Calculated properties

1. B2 AgMg [Pm-3m]: PBEsol (remark: doubtful) ΔE relative to P3m1 -187.1 meV per atom
2. wurtzite silicon carbide: GFN1-xTB (tight binding) ΔE relative to P3m1 22.94 meV per atom
3. wurtzite SiGe [P63mc]: r2SCAN ΔE relative to P3m1 8.95 meV per atom
4. In2PAs [P-4m2]: SevenNet-l3i5 (machine-learned potential) ΔE relative to P3m1 -6.64 meV per atom
5. zinc blende ZnS: MACE-MPA-0+D3(BJ) (machine-learned potential) ΔE relative to P3m1 -1.48 meV per atom
6. ZnCdSe₂ [P-4m2]: PET-OMAD-S (machine-learned potential) ΔE relative to P3m1 -13.20 meV per atom
7. Cd₂SeTe [P-4m2]: PBE ΔE relative to P3m1 -6.20 meV per atom, Voigt–Reuss–Hill shear modulus 13.20 GPa, VRH Young's modulus 35.57 GPa, Hill-averaged Poisson ratio 0.348, isotropic aggregate VP 3.248 km/s